First-principles data

At the PBE level, MgZnH3F (Cm) (remark: doubtful: the cell and its end members may not have kept one structure) shows an energy relative to the composition-weighted average of MgZnF4 and MgZnH4 in their P-421m forms of 19.18 meV/atom. At the PET-MAD-S 1.6 (machine-learned potential) level, Mg2Zn2H5F3 (Cm) (remark: doubtful: the cell and its end members may not have kept one structure) shows an energy relative to the composition-weighted average of MgZnF4 and MgZnH4 in their P-421m forms of 0.071 meV/atom.